{"formula": "TaAg", "sg": "Cmmm", "xc": "SCAN", "ΔHf [eV/atom]": 0.35}